{"formula": "orthorhombic Nb₂CuAl", "sg": "Pmmm, No. 47", "xc": "DFT (PBEsol)", "density of states within about 0.2 eV of the Fermi level [states/eV per atom]": 0.654, "mean Fermi velocity [10⁵ m/s]": 3.915}
{"formula": "monoclinic ordered CsCl₀.₅Br₀.₅", "sg": "C2/m, No. 12", "case": "(001)-plane biaxial strain: -0.8%", "xc": "PET-OMat-S (machine-learned potential)", "volume [Å³/atom]": 47.0}
{"formula": "GdRu2Ge2", "sg": "I4/mmm", "xc": "PET-OMat-S (machine-learned potential)", "volume [Å³/atom]": 18.2}
{"formula": "trigonal Mn₃HgSeSTe₂", "sg": "P3m1, No. 156", "xc": "DFT (PBEsol)", "net magnetic moment [μB/atom]": 1.85}
{"formula": "Co6AgNi", "sg": "P-6m2", "xc": "LDA (VWN)", "net magnetic moment [μB/atom]": 1.33}
{"formula": "rhombohedral ordered InP₀.₂₅As₀.₇₅", "sg": "R3m, No. 160", "xc": "GFN1-xTB (tight binding)", "bulk modulus [GPa]": 56}
{"formula": "TaVN2", "sg": "P-3m1", "xc": "DFT (PBEsol)", "density of states within about 0.2 eV of the Fermi level [states/eV per atom]": 0.435, "mean Fermi velocity [10⁵ m/s]": 2.845}
{"formula": "Ba3ZrSn2O9", "sg": "P-3m1", "xc": "DFT (PBE)", "lattice constant a [Å]": 5.927, "lattice constant c [Å]": 7.261, "density [g/cm³]": 6.651, "mean distance to the nearest neighbour [Å]": 2.262}